How well do first-principles methods describe CrS (C2/c)?

### Density
| source | value | notes |
|---|---|---|
| experiment | 4.14 g/cm³ | monoclinic |
| experiment | 4.09 g/cm³ | monoclinic, theoretical density |
| r2SCAN+rVV10 | 4.28 g/cm³ | calculated |
| r2SCAN | 4.18 g/cm³ | calculated |
| HSE06 | 4.01 g/cm³ | calculated |

### Curie-Weiss temperature
| source | value | notes |
|---|---|---|
| experiment | -695 K | - |
| r2SCAN linear response | -221 K | calculated |

### Néel temperature
| source | value | notes |
|---|---|---|
| experiment | 460 K | monoclinic |
| experiment | 450 K | monoclinic |
| experiment | 180 °C, or 453 K | monoclinic |
| r2SCAN linear response, Monte Carlo | 498 K | calculated |